Computed values

gaseous TiPhCl2, name: dichloro(phenyl)titanium by ωB97M-V//ωB97X-D3(BJ) (remark: not checked against measurements) => AEA 1.87 eV
gaseous NiF(acac), name: (acetylacetonato)fluoronickel by ωB97M-V//ωB97X-D3(BJ) (remark: not checked against measurements) => AEA 1.39 eV, first VDE of the corresponding monoanion 1.71 eV
gaseous SiHFClI, name: chlorofluoroiodosilane by ωB97M-V//ωB97X-D3(BJ) (remark: not checked against measurements) => AEA 0.76 eV, first VDE of the corresponding monoanion 2.57 eV
gaseous SiHMeCl2, name: dichloro(methyl)silane by CCSD(T)//ωB97X-D3(BJ) (remark: the ion is at best metastable) => AEA -0.01 eV
gaseous acnac, name: the neutral radical of the 4-methylamino-3-penten-2-onato ligand by CCSD(T)//ωB97X-D3(BJ) => AEA 2.34 eV
gaseous Zr(NHMe)3, name: tris(methylamido)zirconium by ωB97M-V//ωB97X-D3(BJ) (remark: not checked against measurements) => AEA 0.10 eV
gaseous SiH3(OCH2CF3), name: (2,2,2-trifluoroethoxy)silane by B2GP-PLYP-D3(BJ)//ωB97X-D3(BJ) (remark: not checked against measurements; the ion is at best metastable) => AEA -0.77 eV, first VDE of the corresponding monoanion 1.11 eV
gaseous PH2(SMe), name: (methanethiolato)phosphine by PBE0-D3(BJ)//ωB97X-D3(BJ) (remark: not checked against measurements; the ion is at best metastable) => AEA -0.13 eV, first VDE of the corresponding monoanion 1.24 eV
gaseous CH2ClCH2Cl, name: 1,2-dichloroethane by CCSD(T)//ωB97X-D3(BJ) (remark: not checked against measurements) => adiabatic electron affinity (AEA) with the anion as a loose complex of fragments 0.48 eV, vertical detachment energy of the anion (weakly bound fragments) 3.47 eV
gaseous InMe(NH3), name: ammine(methyl)indium by ωB97M-V//ωB97X-D3(BJ) (remark: not checked against measurements; the ion is at best metastable; a dipole-bound anion wouldn't show in this basis) => adiabatic electron affinity (AEA) with the anion as a loose complex of fragments -0.09 eV
gaseous TeCl2, name: tellurium dichloride by B2GP-PLYP-D3(BJ)//ωB97X-D3(BJ) => AEA 2.70 eV
gaseous SnMe2(NH2)2, name: diamidodimethyltin by r²SCAN-D4//ωB97X-D3(BJ) (remark: not checked against measurements; the ion is at best metastable) => AEA -0.15 eV, first VDE of the corresponding monoanion 0.84 eV
gaseous Hf(NH2)2, name: diamidohafnium by B2GP-PLYP-D3(BJ)//ωB97X-D3(BJ) (remark: not checked against measurements; the spin-orbit correction may lower a closed shell slightly too much; more diffuse functions might bind the anion more) => AEA 0.08 eV
gaseous IrCp(CO)(PH3), name: carbonyl(cyclopentadienyl)(phosphine)iridium by ωB97M-V//ωB97X-D3(BJ) (remark: not checked against measurements; the ion is at best metastable; a dipole-bound anion wouldn't show in this basis) => AEA -0.20 eV
gaseous ZrCl(NH2)3, name: triamidochlorozirconium by r²SCAN-D4//ωB97X-D3(BJ) (remark: not checked against measurements; the ion is at best metastable; a dipole-bound anion wouldn't show in this basis) => AEA -0.11 eV
gaseous Zn(OCH2CF3), name: (2,2,2-trifluoroethoxo)zinc by ωB97M-V//ωB97X-D3(BJ) (remark: not checked against measurements) => AEA 2.10 eV